Calculated properties

At the HSE level, a Sc-on-Sb antisite defect in double perovskite Ca2O6SbSc shows a transition level (0/2-) above Ev of 1.32 eV and a transition level (0/2-) below Ec of 4.46 eV.